DFT-r2SCAN predicts that Mg2PdPt3Si4 in P-4m2 has a mean Bader basin volume (Mg) of 6.4 Å³, a mean Bader basin volume (Pd) of 18.2 Å³, a mean Bader basin volume (Pt) of 26.8 Å³ and a mean Bader basin volume (Si) of 12.6 Å³. DFT-r2SCAN predicts that ScPd2ZnAl2 in P-3m1 has a mean Bader basin volume (Sc) of 11.1 Å³, a mean Bader basin volume (Pd) of 26.0 Å³, a mean Bader basin volume (Zn) of 14.4 Å³ and a mean Bader basin volume (Al) of 9.2 Å³.